* isolated slab with 7 metal-atom layers built from bulk ferroelectric Pca21 HfO₂ in the (101) orientation, polar along c, both faces bare: PBEsol on r2SCAN+rVV10 geometries (remark: not checked against measurements; it may have no barrier to the lower form; only metastable) vacuum level at the polarization's positive face minus that at its negative face -2.12 eV
* isolated slab with 6 metal-atom layers built from bulk ferroelectric Pca21 Hf₀.₅Zr₀.₅O₂ in the (001) orientation, polar axis c, Hf and Zr in alternate planes, with 2 × (OH⁻ added on the positive face and H⁺ added on the negative face) per 26 Å² cell, faces named by its polarization as cut: r2SCAN on r2SCAN+rVV10 geometries (remark: not checked against measurements; the film left that phase as it relaxed, and what it became depends on the search; sensitive to the arrangement of H) vacuum level at the polarization's positive face minus that at its negative face 0.00 eV